Simulation summary

delta′-NbN (P63/mmc) | DFT (PBEsol) | ω<sub>log</sub> 32.2 meV | λ × mean-squared phonon energy 319 meV²